Relaxed structures from a DFT study of interstitial Co at the 90° Shockley partial in Ge (Fd-3m)

They can include metastable forms and reference structures, such as a clean host or a free molecule. Learned potentials proposed many of the starting structures, and made any amorphous part.

The defect in the dipole's cell (CoGe576, net moment 1 μB), relaxed in r2SCAN:
577
Lattice="19.6782 -19.7375 0.0104 21.9969 19.7375 -0.0297 0 0 16.0607" pbc="T T T"
Ge 20.509 -16.857 0.015
Ge 22.789 -16.019 0.013
Ge 15.739 -13.573 0.01
Ge 22.698 -13.561 0.009
Ge 18.056 -12.741 0.012
Ge 24.976 -12.694 0.007
Ge 11.009 -10.306 0.011
Ge 18.023 -10.273 0.008
Ge 24.95 -10.252 0.004
Ge 20.345 -9.453 0.007
Ge 20.375 -6.99 0.009
Ge 27.271 -6.995 -0.001
Ge 15.732 -6.163 0.001
Ge 22.699 -6.166 0.006
Ge 29.579 -6.196 0.025
Ge 8.614 -6.144 0.006
Ge 29.617 -3.753 0.041
Ge 36.342 -3.82 -0.003
Ge 15.833 -3.692 0.002
Ge 22.8 -3.705 0.008
Ge 3.832 -2.877 0.02
Ge 18.205 -2.881 0.002
Ge 25.13 -2.881 0.001
Ge 18.52 -0.428 0.009
Ge 1.135 0.414 0.034
Ge 35.543 2.8 0.003
Ge 7.675 2.918 -0.006
Ge 21.147 2.867 -0.002
Ge 14.355 3.019 0.016
Ge 23.494 3.699 -0.007
Ge 37.837 3.698 0
Ge 16.657 3.764 0.002
Ge 30.658 6.056 -0.011
Ge 16.72 6.201 0.005
Ge 23.607 6.161 -0.006
Ge 33 6.923 -0.019
Ge 19.026 7.003 -0.003
Ge 25.95 6.971 -0.007
Ge 25.982 9.442 -0.008
Ge 12.16 9.459 -0.012
Ge 19.049 9.45 0.002
Ge 14.458 10.26 0.021
Ge 21.351 10.279 -0.009
Ge 28.313 10.266 0.006
Ge 21.318 12.736 -0.008
Ge 28.29 12.743 -0.006
Ge 16.729 13.49 -0.006
Ge 23.622 13.563 -0.012
Ge 23.528 16.023 -0.011
Ge 18.907 16.827 -0.005
Ge 3.5 -0.413 0.082
Ge 7.952 0.45 0.071
Ge 14.433 12.694 0.056
Ge 31.934 -3.016 0.195
Ge 13.923 0.641 0.274
Ge 32.545 -0.727 0.864
Ge 11.604 0.65 1.304
Ge 34.855 -0.668 1.807
Ge 11.041 3.002 1.841
Ge 12.199 -6.086 1.94
Ge 12.234 -3.579 1.873
Ge 24.324 0.405 1.945
Ge 8.718 7.066 1.938
Ge 17.062 -16.859 2.024
Ge 19.351 -16.016 2.026
Ge 19.24 -13.559 2.017
Ge 26.127 -13.528 1.999
Ge 14.507 -12.801 2.014
Ge 21.541 -12.732 2.014
Ge 14.504 -10.303 2.007
Ge 21.506 -10.275 2.011
Ge 28.379 -10.251 1.984
Ge 16.842 -9.467 2.018
Ge 30.692 -9.499 2.006
Ge 9.84 -9.441 2.018
Ge 23.808 -9.44 2.013
Ge 30.688 -7.082 2.016
Ge 16.875 -6.987 2.021
Ge 23.835 -6.989 2.012
Ge 9.845 -6.93 2.008
Ge 19.22 -6.173 2.018
Ge 26.145 -6.171 2.006
Ge 5.035 -3.686 2.034
Ge 19.324 -3.705 2.022
Ge 26.234 -3.718 2.01
Ge 35.249 -3.062 2.035
Ge 21.672 -2.878 2.012
Ge 7.358 -2.826 2.042
Ge 14.678 -2.818 1.987
Ge 28.809 -0.459 1.971
Ge 21.956 -0.423 1.994
Ge 17.488 0.423 2.037
Ge 39.394 0.416 2.001
Ge 4.268 2.885 2.014
Ge 17.713 2.88 2.014
Ge 24.652 2.857 1.987
Ge 34.18 3.514 1.99
Ge 27.049 3.644 1.974
Ge 20.035 3.703 2.007
Ge 6.512 3.768 1.98
Ge 13.269 3.898 1.996
Ge 34.164 6.039 1.985
Ge 27.127 6.124 1.988
Ge 20.144 6.16 2.005
Ge 13.298 6.303 2.011
Ge 29.495 6.905 2.013
Ge 15.607 7.036 2.013
Ge 22.463 6.993 2
Ge 29.51 9.416 2
Ge 15.611 9.463 2.025
Ge 22.499 9.455 2.002
Ge 17.907 10.272 2.012
Ge 24.82 10.278 1.997
Ge 17.873 12.712 2.015
Ge 24.796 12.746 1.999
Ge 20.158 13.55 2.004
Ge 27.115 13.584 1.999
Ge 20.062 16 2
Ge 22.339 16.844 1.997
Ge 22.036 19.307 2.01
Ge 32.983 -6.311 2.121
Ge 28.547 -2.919 2.05
Ge 15.175 -0.386 2.084
Ge 4.674 0.434 2.089
Ge 31.712 2.751 2.078
Ge 32.978 -3.897 2.188
Ge 7.088 -0.355 2.197
Ge 31.095 0.35 2.455
Ge 11.74 -0.357 3.607
Ge 11.131 -2.766 3.908
Ge 35.82 0.35 3.863
Ge 27.665 0.375 3.945
Ge 9.887 3.854 3.862
Ge 9.874 6.276 3.923
Ge 20.524 -16.852 4.032
Ge 22.799 -16.01 4.032
Ge 15.734 -13.586 4.017
Ge 22.695 -13.559 4.023
Ge 18.054 -12.751 4.021
Ge 24.982 -12.728 4.017
Ge 11.009 -10.307 4.02
Ge 18.025 -10.285 4.02
Ge 24.942 -10.285 4.016
Ge 20.346 -9.462 4.019
Ge 27.234 -9.467 4
Ge 13.337 -9.432 4.005
Ge 20.378 -7 4.019
Ge 27.236 -7.04 4.012
Ge 13.352 -6.926 3.983
Ge 29.547 -6.31 4.018
Ge 22.697 -6.169 4.018
Ge 8.684 -6.056 4.026
Ge 15.714 -6.133 4.026
Ge 29.574 -3.905 4.033
Ge 15.787 -3.651 4.034
Ge 22.799 -3.712 4.014
Ge 8.672 -3.534 4.021
Ge 3.804 -2.886 4.032
Ge 18.18 -2.866 4.03
Ge 25.12 -2.887 4.011
Ge 3.485 -0.423 4.041
Ge 25.347 -0.43 3.985
Ge 38.216 -0.442 3.957
Ge 1.162 0.424 4.019
Ge 20.862 0.414 4.034
Ge 28.162 2.808 4.019
Ge 35.502 2.818 3.974
Ge 14.289 2.908 3.98
Ge 21.157 2.868 4.01
Ge 7.622 3.016 4.015
Ge 16.599 3.713 4.015
Ge 23.506 3.698 3.992
Ge 37.822 3.683 3.987
Ge 16.695 6.167 4.02
Ge 23.618 6.165 4
Ge 33.001 6.92 3.999
Ge 19.007 6.98 4.012
Ge 25.964 6.979 3.992
Ge 12.161 7.069 4.017
Ge 19.037 9.43 4.015
Ge 12.156 9.487 4.025
Ge 26.001 9.459 3.998
Ge 21.339 10.268 4.011
Ge 28.34 10.295 3.996
Ge 21.309 12.725 4.012
Ge 28.339 12.792 3.996
Ge 16.731 13.503 4.039
Ge 23.61 13.552 4.005
Ge 23.509 16.009 4.003
Ge 18.916 16.839 4.01
Ge 36.356 -3.797 4.065
Ge 18.492 -0.412 4.086
Ge 14.033 0.446 4.063
Ge 30.609 3.574 4.108
Ge 30.644 6.079 4.062
Ge 14.472 10.23 4.05
Ge 14.462 12.646 4.092
Ge 31.805 -3.01 4.189
Ge 8.051 0.627 4.301
Ge 31.225 -0.66 4.738
Ge 10.361 0.64 5.343
Ge 28.907 -0.65 5.766
Ge 10.921 2.982 5.871
Ge 17.032 -16.864 6.03
Ge 19.332 -16.028 6.036
Ge 19.231 -13.568 6.033
Ge 26.126 -13.511 6.04
Ge 14.559 -12.742 6.023
Ge 21.534 -12.743 6.032
Ge 14.53 -10.264 6.01
Ge 21.495 -10.286 6.03
Ge 28.387 -10.259 6.002
Ge 23.798 -9.46 6.023
Ge 30.687 -9.464 6.04
Ge 9.838 -9.442 6.027
Ge 16.863 -9.448 6.024
Ge 16.892 -6.979 6.021
Ge 23.817 -7.013 6.026
Ge 30.684 -7.044 6.049
Ge 9.845 -6.937 6.029
Ge 19.233 -6.169 6.025
Ge 26.122 -6.208 6.019
Ge 12.194 -6.091 6.006
Ge 26.178 -3.773 6.022
Ge 5.019 -3.709 6.026
Ge 19.339 -3.708 6.023
Ge 12.222 -3.588 5.983
Ge 28.481 -3.029 6.011
Ge 21.685 -2.877 6.022
Ge 35.179 -2.931 6.036
Ge 7.321 -2.823 6.019
Ge 34.924 -0.459 5.962
Ge 21.976 -0.425 6.031
Ge 24.308 0.42 6.008
Ge 39.375 0.41 5.959
Ge 4.275 2.899 6.03
Ge 17.695 2.873 6.025
Ge 24.622 2.873 6.01
Ge 13.231 3.743 5.999
Ge 20.025 3.695 6.012
Ge 26.996 3.683 5.998
Ge 34.325 3.666 6.013
Ge 6.524 3.793 6.044
Ge 34.236 6.142 6.003
Ge 13.267 6.188 6.01
Ge 20.14 6.156 6.018
Ge 27.107 6.155 6.01
Ge 8.734 7.047 5.958
Ge 15.574 6.986 6.035
Ge 22.463 6.983 6.009
Ge 29.458 6.977 6.026
Ge 22.498 9.445 6.013
Ge 29.495 9.462 6.012
Ge 17.899 10.238 6.027
Ge 24.82 10.266 6.007
Ge 17.877 12.679 6.031
Ge 24.791 12.733 6.008
Ge 20.154 13.551 6.021
Ge 27.109 13.563 6.004
Ge 20.068 16.009 6.021
Ge 22.348 16.849 6.015
Ge 22.056 19.317 5.993
Ge 32.983 -6.273 6.094
Ge 32.959 -3.852 6.148
Ge 14.632 -2.816 6.067
Ge 6.808 -0.385 6.132
Ge 4.506 0.432 6.073
Ge 17.315 0.428 6.096
Ge 31.999 2.8 6.09
Ge 15.596 9.425 6.057
Ge 14.89 -0.347 6.203
Ge 32.643 0.394 6.391
Ge 10.231 -0.39 7.621
Ge 10.854 -2.803 7.916
Ge 27.918 0.329 7.856
Ge 36.05 0.384 7.944
Ge 9.891 3.844 7.913
Ge 20.51 -16.856 8.048
Ge 22.791 -16.017 8.045
Ge 15.745 -13.562 8.037
Ge 22.699 -13.559 8.04
Ge 18.062 -12.735 8.041
Ge 24.977 -12.693 8.038
Ge 11.01 -10.293 8.036
Ge 18.026 -10.268 8.038
Ge 24.95 -10.251 8.035
Ge 13.349 -9.453 8.019
Ge 20.347 -9.45 8.038
Ge 27.252 -9.433 8.01
Ge 13.379 -6.965 7.998
Ge 20.376 -6.988 8.038
Ge 27.272 -6.993 8.027
Ge 15.734 -6.16 8.031
Ge 22.7 -6.166 8.035
Ge 8.615 -6.144 8.035
Ge 36.326 -3.798 8.024
Ge 8.531 -3.667 8.027
Ge 15.834 -3.69 8.032
Ge 22.799 -3.705 8.035
Ge 18.206 -2.881 8.032
Ge 25.129 -2.883 8.026
Ge 18.518 -0.428 8.039
Ge 25.498 -0.438 7.955
Ge 38.353 -0.436 7.995
Ge 20.852 0.414 8.018
Ge 28.176 2.799 7.969
Ge 35.544 2.827 8.021
Ge 7.676 2.918 8.027
Ge 21.135 2.867 8.022
Ge 14.356 3.019 8.047
Ge 30.58 3.601 7.979
Ge 23.474 3.702 8.01
Ge 37.844 3.709 8.02
Ge 16.658 3.762 8.034
Ge 30.645 6.102 8.008
Ge 16.721 6.198 8.04
Ge 23.603 6.163 8.021
Ge 9.867 6.266 7.967
Ge 33.001 6.939 8.004
Ge 12.165 7.04 8.012
Ge 19.027 7.001 8.029
Ge 25.945 6.977 8.017
Ge 19.051 9.447 8.036
Ge 25.98 9.446 8.019
Ge 12.16 9.462 8.023
Ge 21.353 10.279 8.024
Ge 28.311 10.272 8.021
Ge 21.32 12.736 8.026
Ge 28.29 12.747 8.018
Ge 16.723 13.505 8.024
Ge 23.624 13.563 8.02
Ge 23.53 16.023 8.022
Ge 18.898 16.833 8.022
Ge 29.581 -6.194 8.05
Ge 29.614 -3.75 8.055
Ge 3.834 -2.878 8.052
Ge 3.502 -0.414 8.118
Ge 1.137 0.415 8.072
Ge 7.954 0.45 8.104
Ge 14.458 10.263 8.062
Ge 14.431 12.699 8.102
Ge 31.927 -2.987 8.184
Ge 13.924 0.641 8.306
Ge 32.538 -0.642 8.652
Ge 11.605 0.65 9.336
Ge 34.809 -0.627 9.778
Ge 12.235 -3.578 9.905
Ge 11.043 3.002 9.872
Ge 19.238 -13.559 10.048
Ge 26.128 -13.524 10.03
Ge 14.523 -12.78 10.043
Ge 21.54 -12.733 10.046
Ge 14.512 -10.288 10.036
Ge 21.504 -10.276 10.042
Ge 28.38 -10.243 10.016
Ge 16.849 -9.458 10.048
Ge 30.693 -9.486 10.038
Ge 9.842 -9.436 10.047
Ge 23.807 -9.442 10.044
Ge 30.685 -7.064 10.049
Ge 23.832 -6.993 10.043
Ge 9.846 -6.926 10.039
Ge 19.224 -6.169 10.048
Ge 26.141 -6.177 10.036
Ge 12.201 -6.083 9.971
Ge 26.223 -3.728 10.036
Ge 21.675 -2.878 10.041
Ge 14.679 -2.818 10.018
Ge 28.776 -0.497 9.985
Ge 21.961 -0.424 10.021
Ge 24.331 0.402 9.969
Ge 39.367 0.417 10.031
Ge 4.269 2.887 10.046
Ge 17.715 2.877 10.046
Ge 24.616 2.858 10.002
Ge 31.744 2.855 9.994
Ge 34.203 3.568 10.004
Ge 20.036 3.701 10.038
Ge 26.993 3.65 9.977
Ge 6.513 3.771 10.011
Ge 13.271 3.898 10.028
Ge 27.117 6.131 10.013
Ge 34.183 6.076 10.003
Ge 20.145 6.157 10.036
Ge 13.299 6.304 10.043
Ge 29.476 6.948 10.025
Ge 15.608 7.036 10.046
Ge 22.463 6.992 10.031
Ge 8.719 7.072 9.97
Ge 29.502 9.446 10.023
Ge 22.501 9.454 10.033
Ge 17.906 10.276 10.041
Ge 24.822 10.279 10.028
Ge 17.869 12.719 10.042
Ge 24.798 12.746 10.03
Ge 20.155 13.554 10.034
Ge 27.118 13.581 10.03
Ge 20.056 16.005 10.029
Ge 22.334 16.846 10.026
Ge 22.018 19.308 10.04
Ge 17.051 -16.856 10.053
Ge 19.344 -16.016 10.055
Ge 16.88 -6.98 10.052
Ge 32.966 -6.255 10.148
Ge 5.038 -3.688 10.065
Ge 19.327 -3.703 10.052
Ge 35.221 -3.02 10.052
Ge 28.536 -2.945 10.072
Ge 7.359 -2.827 10.073
Ge 15.177 -0.387 10.115
Ge 4.676 0.435 10.122
Ge 17.49 0.421 10.069
Ge 15.611 9.464 10.061
Ge 32.941 -3.822 10.22
Ge 7.089 -0.355 10.229
Ge 31.066 0.34 10.257
Ge 11.741 -0.357 11.638
Ge 11.132 -2.766 11.94
Ge 35.742 0.35 11.898
Ge 9.888 3.856 11.893
Ge 15.73 -13.588 12.048
Ge 24.983 -12.724 12.048
Ge 24.946 -10.279 12.047
Ge 27.239 -9.455 12.031
Ge 13.343 -9.425 12.037
Ge 20.378 -7 12.05
Ge 27.244 -7.024 12.044
Ge 13.355 -6.922 12.015
Ge 22.699 -6.168 12.049
Ge 22.803 -3.71 12.045
Ge 25.126 -2.885 12.043
Ge 25.361 -0.426 12.012
Ge 38.166 -0.441 11.98
Ge 1.152 0.424 12.047
Ge 27.687 0.371 11.981
Ge 28.099 2.827 12.008
Ge 35.48 2.824 12.011
Ge 14.292 2.907 12.012
Ge 21.157 2.867 12.043
Ge 7.624 3.017 12.045
Ge 16.604 3.711 12.048
Ge 23.503 3.696 12.027
Ge 37.808 3.679 12.016
Ge 30.468 3.763 11.969
Ge 23.617 6.163 12.032
Ge 9.874 6.279 11.953
Ge 33.034 6.936 12.032
Ge 19.008 6.98 12.042
Ge 25.962 6.98 12.023
Ge 12.161 7.074 12.046
Ge 19.038 9.43 12.042
Ge 26.002 9.46 12.029
Ge 21.341 10.268 12.041
Ge 28.34 10.296 12.035
Ge 21.308 12.725 12.041
Ge 28.34 12.793 12.031
Ge 23.61 13.552 12.035
Ge 23.507 16.009 12.032
Ge 18.904 16.845 12.036
Ge 20.518 -16.851 12.062
Ge 22.796 -16.008 12.062
Ge 22.696 -13.557 12.054
Ge 18.05 -12.753 12.053
Ge 11.014 -10.294 12.053
Ge 18.024 -10.286 12.051
Ge 20.345 -9.462 12.05
Ge 29.555 -6.279 12.054
Ge 8.685 -6.057 12.058
Ge 15.717 -6.13 12.057
Ge 29.585 -3.866 12.074
Ge 36.341 -3.783 12.081
Ge 15.789 -3.649 12.065
Ge 8.673 -3.535 12.053
Ge 3.803 -2.887 12.062
Ge 18.183 -2.866 12.061
Ge 3.479 -0.423 12.069
Ge 18.498 -0.413 12.117
Ge 14.034 0.445 12.094
Ge 20.869 0.412 12.064
Co 31.371 1.683 12.087
Ge 16.698 6.164 12.051
Ge 30.649 6.202 12.086
Ge 12.154 9.493 12.055
Ge 14.465 10.252 12.075
Ge 14.446 12.675 12.115
Ge 16.722 13.516 12.059
Ge 31.787 -2.889 12.232
Ge 8.054 0.629 12.332
Ge 31.231 -0.547 12.984
Ge 10.362 0.641 13.373
Ge 28.888 -0.635 13.85
Ge 10.922 2.983 13.901
Ge 14.526 -10.275 14.043
Ge 28.388 -10.255 14.033
Ge 12.194 -6.092 14.039
Ge 12.222 -3.589 14.015
Ge 7.32 -2.823 14.049
Ge 34.924 -0.498 14.035
Ge 24.319 0.417 14.041
Ge 39.349 0.404 13.985
Ge 24.626 2.871 14.044
Ge 13.232 3.743 14.028
Ge 20.032 3.695 14.048
Ge 26.998 3.681 14.035
Ge 34.227 6.109 14.044
Ge 13.267 6.189 14.037
Ge 20.142 6.156 14.049
Ge 27.105 6.152 14.04
Ge 8.734 7.05 13.987
Ge 22.466 6.981 14.042
Ge 22.499 9.444 14.044
Ge 24.821 10.264 14.04
Ge 24.791 12.732 14.039
Ge 20.151 13.553 14.046
Ge 27.109 13.561 14.038
Ge 20.063 16.01 14.045
Ge 22.343 16.85 14.041
Ge 22.04 19.317 14.017
Ge 17.019 -16.868 14.063
Ge 19.322 -16.032 14.066
Ge 19.227 -13.571 14.064
Ge 26.126 -13.509 14.07
Ge 14.549 -12.757 14.056
Ge 21.531 -12.744 14.063
Ge 21.494 -10.287 14.061
Ge 16.859 -9.454 14.055
Ge 23.797 -9.46 14.054
Ge 30.687 -9.457 14.07
Ge 9.84 -9.444 14.065
Ge 16.891 -6.983 14.053
Ge 23.817 -7.012 14.058
Ge 30.684 -7.036 14.081
Ge 9.846 -6.939 14.062
Ge 19.232 -6.171 14.056
Ge 26.122 -6.206 14.053
Ge 32.974 -6.24 14.121
Ge 26.179 -3.771 14.059
Ge 5.019 -3.711 14.057
Ge 19.341 -3.709 14.055
Ge 28.479 -3.021 14.059
Ge 35.191 -2.951 14.078
Ge 21.688 -2.878 14.054
Ge 14.633 -2.816 14.098
Ge 21.984 -0.425 14.062
Ge 4.505 0.432 14.099
Ge 17.318 0.427 14.126
Ge 4.274 2.9 14.058
Ge 17.701 2.872 14.058
Ge 34.305 3.622 14.063
Ge 6.523 3.794 14.073
Ge 15.574 6.99 14.059
Ge 29.454 6.978 14.09
Ge 15.594 9.43 14.076
Ge 29.495 9.463 14.057
Ge 17.898 10.242 14.051
Ge 17.873 12.683 14.05
Ge 32.945 -3.811 14.171
Ge 6.807 -0.385 14.159
Ge 14.892 -0.348 14.234
Ge 32.041 2.619 14.186
Ge 32.704 0.297 14.719
Ge 10.23 -0.39 15.65
Ge 10.853 -2.803 15.946
Ge 27.907 0.345 15.917
Ge 9.89 3.843 15.941
Ge 27.251 -9.434 16.041
Ge 13.378 -6.971 16.029
Ge 25.496 -0.435 16.001
Ge 38.362 -0.444 16.04
Ge 20.854 0.414 16.049
Ge 36.059 0.357 16.003
Ge 28.202 2.807 16
Ge 30.63 3.541 16.036
Ge 9.867 6.265 15.996
Ge 12.165 7.038 16.039
Ge 13.346 -9.461 16.051
Ge 8.53 -3.668 16.058
